Computed values

## hexagonal La2O3 (P-3m1), interstitial O, net spin 0 μB at charge 0 and 1 μB at charge -1, in a metastable form at charge 0
DD-r²SCAN results
remark: a lower electronic state was found; one charge is never the lowest (negative U); one vibration describes it poorly; such values missed their lab check
mean number of phonons emitted (Huang–Rhys factor) on relaxing in charge state 0 from the charge -1 geometry: 48
effective phonon energy at charge 0, 0/-1 configuration coordinate: 62 meV
effective phonon energy at charge -1, 0/-1 configuration coordinate: 20 meV

## quartz (SiO2) (P3_221), F-H pair (F_O–H_i), M_tot = 1 μ_B at q = +1, M_tot = 0 μ_B at q = 0
HISS results
remark: one charge is never the lowest (negative U); one vibration describes it poorly; from an extrapolated curve; such values missed their lab check
mean number of phonons emitted (Huang–Rhys factor) on relaxing in charge state +1 from the charge 0 geometry: 44

## zinc-blende GaAs (F-43m), Se-vacancy pair (Se_As–Va_As), M_tot = 0 μ_B at q = +2, M_tot = 1 μ_B at q = +1
r²SCAN results
remark: one charge is never the lowest (negative U); the pair isn't bound at some charges; one vibration describes it poorly; such values missed their lab check
mean number of phonons emitted (Huang–Rhys factor) on relaxing in charge state +2 from the charge +1 geometry: 44
effective phonon energy at charge +2, +2/+1 configuration coordinate: 11 meV
mean number of phonons emitted (Huang–Rhys factor) on relaxing in charge state +1 from the charge +2 geometry: 36
effective phonon energy at charge +1, +2/+1 configuration coordinate: 14 meV

## wurtzite ZnO, As at the O position, M_tot = 0 μ_B at q = +3, M_tot = 1 μ_B at q = +2
r²SCAN results
remark: it has rearranged away from the named sites; the same atoms are lower as another defect; a lower electronic state was found; one charge is never the lowest (negative U); one vibration describes it poorly; from an extrapolated curve; such values missed their lab check
mean number of phonons emitted (Huang–Rhys factor) on relaxing in charge state +2 from the charge +3 geometry: 73

## bixbyite In2O3 (Ia-3), N interstitial defect, M_tot = 1 μ_B at q = +2, M_tot = 2 μ_B at q = +1
HISS results
remark: one vibration describes it poorly; such values missed their lab check
mean number of phonons emitted (Huang–Rhys factor) on relaxing in charge state +2 from the charge +1 geometry: 39
effective phonon energy at charge +2, +2/+1 configuration coordinate: 80 meV
effective phonon energy at charge +1, +2/+1 configuration coordinate: 56 meV